First-principles data

| formula | space group | case | method | result |
|---|---|---|---|---|
| CuGe2MnSr | F222, orthorhombic | I-4m2 ordered phase | vdW-DF2 | N(E) within ~0.4 eV of EF 0.562 states/eV per atom; spin polarisation in the vicinity of the Fermi level -4.95 %; maximum site-projected spin moment 2.928 Bohr magnetons |
| Co2Ti | I4_1/amd, tetragonal | - | DFT (PBEsol) | N(E) within ~0.4 eV of EF 1.112 states/eV per atom; spin polarisation in the vicinity of the Fermi level -5.82 % |
| Mo6Ti7 | R-3m, rhombohedral | - | DFT (PBEsol) | N(E) within ~0.4 eV of EF 1.070 states/eV per atom |
| Ag4Au2Mn2Pd3 | C2/m, monoclinic | FM state | AM05 | N(E) within ~0.4 eV of EF 0.395 states/eV per atom; spin polarisation in the vicinity of the Fermi level -24.97 %; maximum site-projected spin moment 3.978 Bohr magnetons |